- wurtzite ZnS doped with 41.7% Mg on the cation sites, stress-free, one quasi-random Zn28Mg20S48 cell, single domain: r²SCAN+rVV10 clamped-ion piezoelectric constant e33 -0.57 C m⁻², internal-strain contribution to the piezoelectric constant e33 0.98 C m⁻², clamped-ion C33 160 GPa
- wz-ZnO:Na,In with 16.7% Na and 16.7% In as percentages of all cation sites, stress-free, one quasi-random Zn32Na8In8O48 cell, single domain: r²SCAN+rVV10 (remark: the gap is narrow, which makes responses unsure) clamped-ion piezoelectric constant e33 -0.46 C m⁻², internal-strain contribution to the piezoelectric constant e33 2.19 C m⁻², clamped-ion C33 266 GPa
- La-doped polar orthorhombic HfO2 (Pca2₁) with La on 6.25% of cation sites and charge-compensating vacancies on 1.56% of O sites, (001) film at 0% biaxial strain, one quasi-random Hf30La2O63 cell, single domain, axis 1 the long one and 3 along the polarization as counted from fluorite: r²SCAN+rVV10 clamped-ion piezoelectric constant e33 0.58 C m⁻², internal-strain contribution to the piezoelectric constant e33 -2.03 C m⁻², clamped-ion C33 436 GPa
- polar orthorhombic Hf0.5Zr0.5O2 whose cation sites are 6.25% Al and 3.12% Ti, with 1.56% of the O sites vacant to compensate, stress-free, one quasi-random Zr15Hf14Al2TiO63 cell, single domain, axis 1 the long one and 3 along the polarization as counted from fluorite: r²SCAN+rVV10 clamped-ion piezoelectric constant e33 0.56 C m⁻², internal-strain contribution to the piezoelectric constant e33 -2.23 C m⁻², clamped-ion C33 448 GPa